Computed values

[PBEsol ΔSCF on r2SCAN+rVV10 geometries] a-SiO2 (4.1 OH/nm²), C atom (in C7H18NSi, which has no bond to the surface; bonded to 2 H, N and C; one of 2 alike) of reacted trimethyl(pyrrolidino)silane (turned into C7H18NSi (with H from the slab, with no bond to the surface)), θ = 0.69 nm⁻² (remark: its lab check passed, but had no case like this; one small patch, and a learned potential made the glass; the surface is metastable, as it has a lower form; other products may be lower): BE(C 1s) relative to E_vac of the surface prior to adsorption (single-line experimental calibration) = 291.68 eV
[HSE06 ΔSCF on r2SCAN+rVV10 geometries] (-111)-oriented monoclinic HfO2 after surface hydroxylation (2.3 × 10¹⁴ terminal and 2.3 × 10¹⁴ bridging OH groups/cm²), C atom (bonded to N and 2 C; C-N 1.36 Å, C-C 1.40 to 1.41 Å) of intact adsorbed benzotriazole, θ = 0.76 nm⁻² (remark: its lab check passed, but had no case like this): BE(C 1s) relative to E_vac of the surface prior to adsorption (single-line experimental calibration) = 291.05 eV